First-principles data

[PET-OMAD-S (machine-learned potential)] InAl2P2As [I-4m2, #119]: formation energy from the elements = -0.39 eV per atom
[rSCAN] MoSiC2 [P-4m2, #115] (remark: doubtful: it includes the strain energy of another functional's geometry): formation energy from the elements = 0.37 eV per atom
[DFT (PBEsol)] LiMgPtSn [F-43m, #216]: formation energy from the elements = -0.69 eV per atom
[DFT (PBEsol)] BaLi3 [Fm-3m, #225]: formation energy from the elements = 0.12 eV per atom
[revPBE] RhIrAgCu [P3m1, #156]: formation energy from the elements = 0.15 eV per atom
[DFT (PBEsol)] ordered Hf0.5Zr0.25Ti0.25N [P4mm, #99]: formation energy from the elements = -1.87 eV per atom
[DFT-LDA] MgZnSe2 [P3m1]: formation energy from the elements = -0.93 eV per atom
[DFT-LDA] GaIn2P3 [P3m1, #156]: formation energy from the elements = -0.25 eV per atom